{"formula": "vacant O site near the interface of orthorhombic-phase HfO2(100) on amorphous SiO2", "case": "0.3 Å from interface 1, on the orthorhombic HfO2 side", "xc": "HSE06", "remark": "one site in one model; shallow levels aren't counted", "favoured charge state with the Fermi level at the valence band edge of orthorhombic HfO2 [e]": 2, "stable charge q for EF at the CBM of orthorhombic HfO2 [e]": -2}